Q: What does transition-state theory on r2SCAN+rVV10 give for butanethiol adsorbed on methylated amorphous SiO2 (a model of SiOCH), with 2.8 Si-CH3 and 1.4 OH per nm² (1.45 nm² cell) (remark: not checked against measurements; one patch of a glass that a learned potential made; the slab may have a lower form)?
A: The Arrhenius activation energy for molecular desorption (250 °C) is 0.64 eV, the log10 A (s⁻¹), molecular desorption, 250 °C is 16.9, the log10[k_des,mol (s⁻¹)] at 150 °C is 9.3, the log10[k_des,mol (s⁻¹)] at 250 °C is 10.8, the log10[k_des,mol (s⁻¹)] at 350 °C is 11.7 and the log10[k_des,mol (s⁻¹)] at 450 °C is 12.4.

Task: estimate the transition-state theory on rev-vdW-DF2//r2SCAN+rVV10 result for (dimethylamino)dimethyl(3,3,3-trifluoropropyl)silane adsorbed on clean Mo(110) surface (lateral cell area: 1.12 nm²) (remark: this method missed its lab check on desorption).
Answer: Arrhenius activation energy for molecular desorption (250 °C) 1.18 eV, log10[k_des,mol (s⁻¹)] at 150 °C 5.8, log10[k_des,mol (s⁻¹)] at 250 °C 8.5, log10[k_des,mol (s⁻¹)] at 350 °C 10.3 and log10[k_des,mol (s⁻¹)] at 450 °C 11.6

Task: estimate the transition-state theory on HSE06-D3(BJ)//r2SCAN+rVV10 result for tetrakis(tert-butoxo)hafnium adsorbed on a full inhibitor layer of bis(dimethylamino)dimethylsilane (bound by SiMe2(NMe2)2 + H* → SiC4H12N* + C2H7N; 1.7 per nm²), less one molecule per cell, on a-HfO2 with a surface OH coverage of 6.7 per nm² (lateral cell area: 1.19 nm²) (remark: not checked against measurements; crowded by its periodic images; one patch of a glass that a learned potential made; with estimated vibrations).
Answer: Arrhenius activation energy for molecular desorption (250 °C) 1.55 eV, log10[k_des,mol (s⁻¹)] at 150 °C 2.4, log10[k_des,mol (s⁻¹)] at 250 °C 5.9 and log10[k_des,mol (s⁻¹)] at 350 °C 8.3

Q: What does transition-state theory on r2SCAN+rVV10 give for phenylphosphonic acid adsorbed on a-Al2O3 with a surface OH coverage of 7.2 per nm² (lateral cell area: 1.11 nm²) (remark: not checked against measurements; includes a surface proton's move; one patch of a glass that a learned potential made; the slab has a lower form)?
A: The Arrhenius activation energy for molecular desorption (250 °C) is 2.53 eV, the log10 A (s⁻¹), molecular desorption, 250 °C is 20.5, the log10[k_des,mol (s⁻¹)] at 150 °C is -9.6, the log10[k_des,mol (s⁻¹)] at 250 °C is -3.8, the log10[k_des,mol (s⁻¹)] at 350 °C is 0.1 and the log10[k_des,mol (s⁻¹)] at 450 °C is 2.9.

Q: What does transition-state theory on r2SCAN+rVV10 give for (cyclopentadienyl)tris(dimethylamido)hafnium adsorbed on a full inhibitor layer of methanethiol (bound by MeSH → CH3S* + ½ H2; 8.1 per nm²) on clean W(110) surface (lateral cell area: 1.48 nm²) (remark: not checked against measurements; with estimated vibrations)?
A: The Arrhenius activation energy for molecular desorption (250 °C) is 0.63 eV, the log10 A (s⁻¹), molecular desorption, 250 °C is 19.1, the log10[k_des,mol (s⁻¹)] at 150 °C is 11.5 and the log10[k_des,mol (s⁻¹)] at 250 °C is 13.0.

Q: What does transition-state theory on optB88-vdW//r2SCAN+rVV10 give for HfCl4 adsorbed on a full inhibitor layer of acetic acid (bound by AcOH → C2H3O2* + ½ H2; 7.6 per nm²), less one molecule per cell, on bare Ru(0001) (1.57 nm² cell) (remark: not checked against measurements; the inhibitors move aside, over an unknown barrier; with estimated vibrations)?
A: The Arrhenius activation energy for molecular desorption (250 °C) is 1.02 eV, the log10[k_des,mol (s⁻¹)] at 150 °C is 5.4, the log10[k_des,mol (s⁻¹)] at 250 °C is 7.7 and the log10[k_des,mol (s⁻¹)] at 350 °C is 9.3.

Q: What does transition-state theory on HSE06-D3(BJ)//r2SCAN+rVV10 give for butylamine adsorbed on amorphous Si3N4 with surface densities of 4.3 NH2 and 4.3 NH per nm² (lateral cell area: 1.16 nm²) (remark: not checked against measurements; one patch of a glass that a learned potential made; the slab has a lower form)?
A: The Arrhenius activation energy for molecular desorption (250 °C) is 0.77 eV, the log10[k_des,mol (s⁻¹)] at 150 °C is 9.2, the log10[k_des,mol (s⁻¹)] at 250 °C is 11.0, the log10[k_des,mol (s⁻¹)] at 350 °C is 12.2 and the log10[k_des,mol (s⁻¹)] at 450 °C is 13.0.

Task: estimate the transition-state theory on optB88-vdW//r2SCAN+rVV10 result for bis(ethylcyclopentadienyl)ruthenium adsorbed on TiN(111), with a full layer of O in the places of the next N, and H on one O in three (0.93 nm² cell) (remark: not checked against measurements; crowded by its periodic images).
Answer: Arrhenius activation energy for molecular desorption (250 °C) 1.33 eV, log10[k_des,mol (s⁻¹)] at 150 °C 1.8, log10[k_des,mol (s⁻¹)] at 250 °C 4.9, log10[k_des,mol (s⁻¹)] at 350 °C 6.9 and log10[k_des,mol (s⁻¹)] at 450 °C 8.4

Q: What does transition-state theory on r2SCAN+rVV10 give for MoO2Cl2 adsorbed on a full inhibitor layer of butanethiol (bound by BuSH + OH* → C4H9S* + H2O; 4.1 per nm²) on amorphous MoO3 with 4.1 OH per nm² (a model of molybdenum's native oxide) (1.46 nm² cell) (remark: not checked against measurements; one patch of a glass that a learned potential made; with estimated vibrations)?
A: The Arrhenius activation energy for molecular desorption (400 °C) is 0.46 eV, the log10 A (s⁻¹), molecular desorption, 400 °C is 16.4, the log10[k_des,mol (s⁻¹)] at 250 °C is 11.9 and the log10[k_des,mol (s⁻¹)] at 400 °C is 13.0.

Task: estimate the transition-state theory on HSE06-D3(BJ)//r2SCAN+rVV10 result for bis(ethylcyclopentadienyl)ruthenium adsorbed on a full inhibitor layer of trimethoxy(propyl)silane (bound by Si(nPr)(OMe)3 + H* → SiC5H13O2* + CH4O; 1.6 per nm²), less one molecule per cell, on a-Ta2O5 with a surface OH coverage of 4.7 per nm² (lateral cell area: 1.27 nm²) (remark: not checked against measurements; one patch of a glass that a learned potential made; the slab has a lower form; with estimated vibrations).
Answer: Arrhenius activation energy for molecular desorption (250 °C) 1.17 eV, log10[k_des,mol (s⁻¹)] at 150 °C 4.3, log10[k_des,mol (s⁻¹)] at 250 °C 7.0 and log10[k_des,mol (s⁻¹)] at 350 °C 8.8

Q: What does transition-state theory on optB88-vdW//r2SCAN+rVV10 give for bis(ethylcyclopentadienyl)ruthenium adsorbed on a full inhibitor layer of ethanol (bound by EtOH + OH* → C2H5O* + H2O; 4.1 per nm²), less one molecule per cell, on a-TiO2 with a surface OH coverage of 4.1 per nm² (lateral cell area: 1.46 nm²) (remark: not checked against measurements; one patch of a glass that a learned potential made; with estimated vibrations)?
A: The Arrhenius activation energy for molecular desorption (250 °C) is 0.90 eV, the log10[k_des,mol (s⁻¹)] at 150 °C is 7.5, the log10[k_des,mol (s⁻¹)] at 250 °C is 9.6 and the log10[k_des,mol (s⁻¹)] at 350 °C is 11.0.